HfZrO₄ in P1̄, Pt replacing Zr, alloy with an ordered atomic arrangement; DD-RSH-CAM (remark: the carriers may be the host's own; a charge may not be stable); highest thermodynamically stable charge state 2 e
zinc blende BP in F4̄3m, Ba replacing B; r2SCAN with HSE06 band edges (remark: a further charge may be stable; this method missed its lab check); highest thermodynamically stable charge state 1 e; lowest thermodynamically stable charge state -1 e
α-Ga₂O₃, S replacing O; hybrid DFT (HSE06) (remark: a further charge may be stable); highest thermodynamically stable charge state 6 e; lowest thermodynamically stable charge state 0.00 e
cubic CdS in F4̄3m, Sc replacing Cd; hybrid DFT (HSE06) (remark: a further charge may be stable; this method missed its lab check); highest thermodynamically stable charge state 1 e; lowest thermodynamically stable charge state 0.00 e
zircon-type HfSiO₄, Sr replacing Hf; hybrid DFT (HSE06) (remark: a further charge may be stable); highest thermodynamically stable charge state 0.00 e; lowest thermodynamically stable charge state -2 e
Ga₃AlP₄ in P4̄3m, Nb replacing Ga, alloy with an ordered atomic arrangement; hybrid DFT (HSE06) (remark: a charge may not be stable); highest thermodynamically stable charge state 2 e; lowest thermodynamically stable charge state -1 e
rhombohedral InSe, interstitial Ni; hybrid DFT (HSE06) (remark: a lower state may be missing; a further charge may be stable; this method missed its lab check); highest thermodynamically stable charge state 1 e; lowest thermodynamically stable charge state 0.00 e
zircon-type ZrSiO₄, interstitial F; r2SCAN with HSE06 band edges (remark: a lower state may be missing; the guest may have taken a host atom's site; a further charge may be stable); highest thermodynamically stable charge state 1 e
alpha-MoTe₂, Br replacing Te; DD-RSH-CAM (remark: this method missed its lab check); highest thermodynamically stable charge state 1 e; lowest thermodynamically stable charge state -1 e
rhombohedral LaAlO₃ in R3̄c, interstitial Fe; hybrid DFT (HSE06) (remark: a lower state may be missing; this method missed its lab check); highest thermodynamically stable charge state 3 e; lowest thermodynamically stable charge state 0.00 e
YAl3N4 in Cm, Pd on Y's site, an ordered alloy; DD-RSH-CAM (remark: a further charge may be stable); highest thermodynamically stable charge state 3 e
cubic La₂O₃ in Ia3̄, As replacing La, 8a site, CN = 6 (O), d_avg = 2.45 Å; hybrid DFT (HSE06) (remark: a further charge may be stable); highest thermodynamically stable charge state 2 e; lowest thermodynamically stable charge state 0.00 e
InAlP₂ in P4̄m2, interstitial Ar; DD-RSH-CAM (remark: the carriers may be the host's own; a lower state may be missing; this method missed its lab check); highest thermodynamically stable charge state 2 e; lowest thermodynamically stable charge state 0.00 e
InAl3As4 in P-43m, Pd on In's site, an ordered alloy; r2SCAN with HSE06 band edges (remark: a charge may not be stable); highest thermodynamically stable charge state 2 e; lowest thermodynamically stable charge state -3 e
Ge4Se3S in P-1, Y on Ge's site, an ordered alloy, on the 2i site with 1 S + 2 Se neighbours at a mean 2.53 Å; DD-RSH-CAM (remark: a further charge may be stable; this method missed its lab check); highest thermodynamically stable charge state 1 e; lowest thermodynamically stable charge state 0.00 e
Bi₃SbTe₆ in R3̄m, interstitial Mn, alloy with an ordered atomic arrangement; r2SCAN+rVV10 with HSE06 band edges (remark: a lower state may be missing; a further charge may be stable; this method missed its lab check); highest thermodynamically stable charge state 2 e; lowest thermodynamically stable charge state 1 e
B3 AlSb, Re replacing Al; hybrid DFT (HSE06); highest thermodynamically stable charge state 1 e; lowest thermodynamically stable charge state -1 e
rhombohedral Bi₂Se₃, As replacing Se, Wyckoff 6c, CN = 3 (Bi), d_avg = 2.85 Å; hybrid DFT (HSE06) (remark: a further charge may be stable; a charge may not be stable; this method missed its lab check); highest thermodynamically stable charge state 5 e; lowest thermodynamically stable charge state -1 e
2H-MoSe₂ in P6₃/mmc, Bi replacing Se; DD-RSH-CAM (remark: this method missed its lab check); highest thermodynamically stable charge state 0.00 e; lowest thermodynamically stable charge state -1 e
Zn₄SeS₃ in P4̄3m, Bi replacing Zn, alloy with an ordered atomic arrangement; DD-RSH-CAM; highest thermodynamically stable charge state 2 e; lowest thermodynamically stable charge state -1 e
Al₂SbAs in P4̄m2, Cu replacing Al, alloy with an ordered atomic arrangement; DD-RSH-CAM (remark: this method missed its lab check); highest thermodynamically stable charge state 0.00 e; lowest thermodynamically stable charge state -2 e
α-Al₂O₃ in R3̄c, K replacing Al; hybrid DFT (HSE06) (remark: a further charge may be stable); highest thermodynamically stable charge state 2 e; lowest thermodynamically stable charge state -2 e
Ga7AlAs8 in F-43m, Ag on Al's site, an ordered alloy; r2SCAN with HSE06 band edges (remark: a further charge may be stable); highest thermodynamically stable charge state 0.00 e; lowest thermodynamically stable charge state -2 e
cubic AlP, interstitial Pt; DD-RSH-CAM (remark: a lower state may be missing; a charge may not be stable; this method missed its lab check); highest thermodynamically stable charge state 2 e